First-principles data

* transfer of one chlorine atom from AlCl3* to the surface, leaving AlCl2*, on I-modified Al3Sc(111) (Al/Sc-terminated, 5.2 preadsorbed I/nm²), 1.16 nm² cell: optB88-vdW//rev-vdW-DF2 (remark: the same calculation in rev-vdW-DF2 missed its lab check on clean surfaces' barriers; the saddle has no imaginary mode on a rigid slab; the layer rearranges into a higher form than its reference, and a lower one may exist) activation barrier from the adsorbed reactant 0.43 eV
* Pmc21 MgZnO$_2$ doped with 1.3×10^21 cm^-3 In on Mg sites (6.25% substitution), ordered alloy, periodically repeated neutral dopants, lattice constants fixed at the undoped r2SCAN values, no SOC: LAK on r2SCAN geometries (remark: not checked against measurements) band velocity relative to the undoped band's (corrected for the array's band folding, at the Fermi surface) 0.93, spectral weight kept by the unfolded band (at the Fermi surface) 74 %, share of the band on In (at the Fermi surface) 20 %, share of the band on the replaced atom before doping (at the Fermi surface) 0.6 %
* N$_3$Nb$_4$ in I4/mmm, Re in an interstitial position: DFT (r2SCAN) Bader charge of Re -0.49 e, magnetic moment of Re 0 μB, relaxation volume 18.4 Å³, shortest Re-N distance 2.30 Å, shortest Re-Nb distance 2.36 Å
* amorphous InGaZnO_x (In/Ga/Zn molar ratio 1/3/6), 14 O atoms (those within 4 Å of the defect) at an O vacancy holding one H (charge +1; as H on metal; the missing O was bonded to 1 In, 1 Ga and 2 Zn; nearest metals Zn at 1.9 Å, Zn at 2.0 Å, Ga at 2.4 Å, In at 2.4 Å and Zn at 2.9 Å): DFT (r2SCAN) (remark: not checked against measurements; a learned potential made the glass; without the cell's charged background, about 0.2 eV higher per unit of positive charge) mean initial-state O 1s binding-energy shift (relative to the same atoms without the defect) 0.19 eV
* NbAl3 in I4/mmm, Cl trapped at a vacancy of Nb, Cl next to 8 Al, including the vacancy's formation, Cl taken from Cl2 gas, removed Nb referred to the pure element: PBEsol on rescaled r2SCAN geometries (remark: not checked against measurements) solution energy (without zero-point energy) 2.62 eV, solution energy (with zero-point energy from r2SCAN) 2.64 eV
* surface reaction Al(CH3)2* + RuF5* ⟶ Al(CH3)2F* + RuF4* on the Al/Ru-terminated RuAl(110) slab: rev-vdW-DF2 (remark: this method missed its lab check) activation barrier from the separately adsorbed reactants 0.20 eV
* AlInP$_2$ in P$\bar{4}$m2, Ta in an interstitial position: DD-RSH-CAM (remark: a lower state may be missing; spin-orbit coupling matters here, and is left out; less sure for a partly filled d or f shell; this method missed its lab check) transition level above valence band (+4/+2) 0.31 eV, transition level below conduction band (+4/+2) 2.07 eV, transition level above valence band (+2/+1) 1.23 eV, transition level below conduction band (+2/+1) 1.14 eV, transition level above valence band (+1/0) 1.83 eV, transition level below conduction band (+1/0) 0.55 eV
* N,N'-dimethylacetamidinate detachment from adsorbed Al(Me-amd)I2 on aluminum-terminated Ni$_2$Al$_3$(10$\bar{1}$1), leaving AlI$_2$* and Me-amd*, Me-amd: N,N'-dimethylacetamidinate: rev-vdW-DF2 (remark: this method missed its lab check; an adsorbate has partly split; only an estimate, as no saddle converged) activation barrier from the adsorbed reactant 1.24 eV
* a free-standing (110) film of 6 cation layers cut from tetragonal (P42/nmc) Hf0.5Zr0.5O2, indexed on a 3.6 × 3.6 × 5.2 Å cell, Hf and Zr in alternate planes, with 1 × (O added as a peroxide) on each face per 26 Å² cell: PBEsol on r2SCAN+rVV10 geometries (remark: not checked against measurements; the bare film is only metastable; it may have no barrier to the lower form; only metastable) energy change from the bare film (per O added as a peroxide, taking up O2, negative if favorable) -0.269 eV
* Si$_2$H$_6$ adsorbed on Mo(321) already carrying 5.4 Si adatoms per square nanometre, supercell area of 1.11 nm²: rev-vdW-DF2 (remark: this method missed its lab check on clean surfaces; an adsorbate has partly split; it may split as it lands) adsorption energy (negative if bound) -2.98 eV
* substitutional Cl on the O site in amorphous In-Ga-O (In:Ga = 1:5), E$_F$ at the CBM, chemical potentials referenced to ½Cl$_2$ and ½O$_2$: hybrid DFT (HSE06) (remark: a learned potential made the glass; not checked against measurements; some of its traps are shallow in r2SCAN, and may ionise in a larger cell) standard deviation over sites of the formation energy (charge -1) 0.60 eV
* an O vacancy holding one H in amorphous In-Sn-Zn oxide (In:Sn:Zn = 1:1:1), mean over sites, Fermi level at the conduction band minimum, against ½O2 and ½H2: HISS (remark: a learned potential made the glass; not checked against measurements) formation energy (charge +1) 3.57 eV
* vanadium mononitride (VN) in P$\bar{6}$m2, vacancy-assisted Ta migration, replacing vanadium, with a vanadium-site vacancy as its partner: DFT (r2SCAN) Bader charge of Ta (in the lowest state) 2.03 e, magnetic moment of Ta (in the lowest state) 0 μB, relaxation volume (in the lowest state) 2.6 Å³, shortest Ta-N distance (in the lowest state) 2.07 Å
* nickel monosilicide (NiSi) in Pnma, La incorporated on the Si sublattice, chemical-potential range limited by precipitation of the pure elements or by vacancies forming spontaneously, without other compounds as competing phases: PBEsol on r2SCAN geometries (remark: not checked against measurements; may not be converged with the cell's size) solution energy (Ni-rich, La from bulk La) 1.60 eV, solution energy (Si-rich, La from bulk La) 2.78 eV
* NbC in Fm-3m, Au migration by the vacancy mechanism, on Nb's site, paired with a vacancy of Nb, rich limits set by the pure elements or spontaneous vacancies, ignoring other compounds: optB86b-vdW on r2SCAN geometries (remark: the same calculation in r2SCAN missed its lab check; an upper bound; diffusion in real samples may be far faster) activation energy of diffusion with equilibrium vacancies (Nb-rich) 5.86 eV, activation energy of diffusion with equilibrium vacancies (C-rich) 5.73 eV
* reaction MoH2Cp2* → MoHCp2* + H* on Mo/N-terminated β-Mo2N(001): r2SCAN+rVV10//rev-vdW-DF2 (remark: the same calculation in rev-vdW-DF2 missed its lab check; an adsorbate's ring lies on the surface, and has nearly left its metal; it probably has a faster way to split) activation barrier from the adsorbed reactant 0.45 eV
* bilayer of GaSe-type GaInS2 (S-In-Ga-S from the bottom) on SnS2 in AbC BaaB stacking, site order bottom to top, uppercase = anion, coherently strained layers: DFT (LDA) (remark: not checked against measurements) energy relative to AbC AccA stacking 11.28 meV per unit cell, interlayer spacing between the facing atomic planes 2.874 Å, electrostatic potential step (vacuum above minus below) 391.7 mV, interlayer shear mode of rigid layers 16.7 cm-1, interlayer breathing mode of rigid layers 29.8 cm-1
* zinc-blende silicon carbide, C antisite on the Si site paired with N incorporated on the C sublattice, 3C polytype, charge 0, spin 1/2, about C3v symmetry, nucleus: N with 3 Si at 1.77 Å, part of the defect, 2.72 Å from the atom with the most spin: PBEsol on HSE06 geometries isotropic ¹⁴N hyperfine coupling a 14.4 MHz, axial ¹⁴N hyperfine coupling b (A∥ = a + 2b) 0.28 MHz, quadrupole coupling eQVzz/h of ¹⁴N -2.19 MHz, net spin on the atom (in its Voronoi cell) 0.011 electrons
* gaseous Ga2(NiPr2)2H4, from the C2/c crystal, 2 f.u. per primitive cell, hypothetical, assumed isostructural with the Al analogue: rev-vdW-DF2 lowest harmonic wavenumber 9 cm-1
* wurtzite zinc(II) oxide, Cu incorporated on the Zn sublattice paired with In incorporated on the Zn sublattice, most favourable atomic arrangement for each defect charge: HSEsol (remark: not checked against measurements) relaxation volume (charge 0) 7.5 Å³, slope of the formation energy with tensile biaxial strain in the (001) plane (charge 0) -123 meV/%, slope of the formation energy with tensile strain under uniaxial stress along [100] (charge 0, minimum over orientations) -45 meV/%, slope of the formation energy with tensile strain under uniaxial stress along [100] (charge 0, maximum over orientations) -28 meV/%
* α-Ga$_2$O$_3$ (R-3c) doped with Nb on 6.25% of the Ga sites (2.6×10²¹ cm⁻³), periodic neutral impurities, r2SCAN lattice of the undoped host, spin-orbit coupling neglected: DFT (r2SCAN) (remark: not checked against measurements; dopant states pin the Fermi level, so the carrier count is an estimate) mean energy of the lowest minority-spin Nb d level in the conduction band (above the valence band edge) 5.62 eV, bottom of the lowest minority-spin Nb d level in the conduction band (above the valence band edge) 5.44 eV, top of the lowest minority-spin Nb d level in the conduction band (above the valence band edge) 5.76 eV, filling of the lowest minority-spin Nb d level in the conduction band 0.0 %, share on Nb of the lowest minority-spin Nb d level in the conduction band 74 %
* α-cristobalite SiO$_2$(101) surface with 4.9 single silanol groups per nm², band of the Si-O stretch of OH bonded to Si (mixed with the motion of the slab's own bonds; the lower in wavenumber of 2 such; one mode per cell) at the reacting site after the step O-Hf(C5H5)(NMe2)2* → O-HfH(C5H5)(NMe2)* + MeN=CH2 (earlier: HfCp(NMe2)3 binds at O-H and loses NMe2 as HNMe2), 1.6 nm² surface cell: rev-vdW-DF2 (remark: the product may have lower forms) mean length of the stretching bonds 1.642 Å
* Si-C bond oxidation by H$_2$SO$_5$(aq) (low-k organosilicate, cluster model Si(OSiH$_3$)$_2$(OH)-CH$_3$), multi-step oxidation pathway, 3 extra explicit waters, 1 mol L⁻¹ pre-associated etchant: PBE0-D3(BJ)/SMD//B3LYP-D4 (remark: this method missed its lab check) Gibbs energy of the reactant complex relative to the separated reactants (25 °C) 16.6 kJ/mol, Gibbs energy of the first transition state relative to the separated reactants (Si-O forms and H transfer, 25 °C) 80.2 kJ/mol, Gibbs energy of the intermediate relative to the separated reactants (adduct, 25 °C) 78.3 kJ/mol, Gibbs energy of the second transition state relative to the separated reactants (C-O forms, Si-C breaks, O-O breaks and 2 H transfers, 25 °C) 147.7 kJ/mol, Gibbs energy of the product complex relative to the separated reactants (25 °C) -318.3 kJ/mol
* amorphous Ga-Zn oxide (Ga:Zn = 1:1), O atom (bonded to 2 Ga and 1 Zn; 2.88 Å from the defect) at interstitial H (charge -1; as H on metal; nearest metals Ga at 1.6 Å, Ga at 2.5 Å, Zn at 2.7 Å, Ga at 2.8 Å and Zn at 3.0 Å): LAK on r2SCAN geometries (remark: such values missed their lab check; a learned potential made the glass; usually not the lowest form at this charge; includes a lasting rearrangement of the glass) quadrupole coupling C_Q of ¹⁷O 3.83 MHz
* Pd-for-Mo substitution in amorphous Mo$_2$C, averaged over sites: PBEsol on r2SCAN geometries (remark: not checked against measurements; a learned potential made the glass) substitution energy (against bulk Pd and bulk Mo) 0.55 eV
* Ir self-diffusion along the coincidence interface of Ir(111) with bcc Ta(110), 6:5 lattice match, 19.5° rotation, strains of 0.8% and -1.3% in Ta: RPBE (remark: the same calculation in r2SCAN missed its lab check; an idealized interface; metastable, as the host can rebuild around the defect) activation energy including any defect formation (along [-101]) 2.72 eV, activation energy including any defect formation (along [1-21]) 2.77 eV
* NH$_2$O⁻-induced splitting of SiH(OH)$_2$-GeH$_3$ (SiGe model cluster) at its Si–Ge bond under aqueous conditions, plus 3 explicit H2O, etchant conc. 1 M, proceeding associatively: LC-ωPBE-D3(BJ)/SMD//B3LYP-D4 (remark: this method missed its lab check; the change with temperature is unreliable; ωB97M-V's barriers for Ge and SiGe are far above those from measured etch rates) log10 of the Eyring rate per bond in s⁻¹ (80 °C, 1 mol/L of etchant) 5.9
* AlI$_3$(ads) → AlI$_2$(ads) + I(ads) on Al/Cu-terminated η2-CuAl(001) in the b < c < a axis setting: r2SCAN+rVV10//rev-vdW-DF2 (remark: this method puts whole depositions too far uphill) reaction energy (each species adsorbed separately) -0.01 eV
* otherwise H-passivated Si(110) surface, reaction SnH3* + H* → SnH2* + H2(g) (elimination from an adsorbed fragment; the group's H leaves with the other site's H) at two bonded surface atoms (Si-SnH3 and Si-H), cell area 1.25 nm²: transition-state theory on HSE06-D3(BJ)//r2SCAN+rVV10 with a CCSD(T) cluster correction (remark: not checked against measurements) log10 of the rate constant of crossing the barrier in s⁻¹ (400 °C) -3.1, log10 of the rate constant of crossing the barrier in s⁻¹ (600 °C) 0.7, log10 of the rate constant of crossing the barrier in s⁻¹ (800 °C) 3.0, log10 of the rate constant of crossing the barrier in s⁻¹ (1000 °C) 4.7
* InGaZnO$_4$ (amorphous, quench rate = 3 K/ps), O atom (bonded to 1 In and 2 Ga; 3.50 Å from the defect) at an O vacancy holding one H (charge -1; as H on metal; the missing O was bonded to 1 In, 1 Ga and 1 Zn; nearest metals Ga at 1.6 Å, In at 1.9 Å, Zn at 1.9 Å, Ga at 3.2 Å and In at 3.5 Å): DFT (r2SCAN) (remark: not checked against measurements; a learned potential made the glass; metals trap two of the electrons, and in HSE06 such forms are almost never as stable as charge +1; includes a lasting rearrangement of the glass; without the cell's charged background, about 0.2 eV higher per unit of positive charge; with the core hole its sign may differ) initial-state O 1s binding-energy shift (relative to its element's mean in the defect-free film) 0.57 eV, initial-state O 1s binding-energy shift (relative to the same atom without the defect) -0.04 eV
* Sc/W co-doped tetragonal Hf$_{0.5}$Zr$_{0.5}$O$_2$ (P42/nmc) with 12.5% Sc and 6.25% W on the cation sites, fully relaxed Hf$_{13}$Zr$_{13}$Sc$_4$W$_2$O$_{64}$ supercell, one special quasi-random structure: DFT-PBEsol (remark: the same calculation in r2SCAN+rVV10 missed its lab check; the tetragonal cell is distorted, and is tetragonal only on average) energy relative to the polar Pca21 phase 14.7 meV per formula unit
* outward C diffusion at RhAl(110) (Al/Rh termination), 1.3 C/nm², most stable site at 2.15–4.3 Å depth → most stable site at depth ≤ 2.15 Å: rev-vdW-DF2 (remark: not checked against measurements; not the effective barrier, as the route passes a lower minimum that would trap the atom) energy of the saddle point relative to the starting site (without zero-point energy) 0.80 eV